crystal & symmetry & case & theory & lattice constant a [Å] & lattice constant c [Å] & density [g/cm³] & mean distance to the nearest neighbour [Å] & shortest distance from Zn to its first shell of neighbours [Å] & longest distance from Zn to its first shell of neighbours [Å] & observed \\
\hline
hcp Zn & P63/mmc & at 2 GPa & DFT (PBEsol) & 2.600 & 4.737 & 7.829 & 2.600 & 2.600 & 2.804 & Zn (P63/mmc) at ambient pressure: density 7130 kg/m³ (293 K); Zn (hcp, P63/mmc) at ambient pressure: a = 2.66, c = 4.96 Å \\